First-principles data

Crystal	Method	Remark	Reaction energy (each species adsorbed separately) [eV]
the reaction Al(CH2CHCH2)* → Al* + CH2CHCH2* on Al/Ir-terminated IrAl(110)	rev-vdW-DF2	this method puts whole depositions too far uphill	-0.18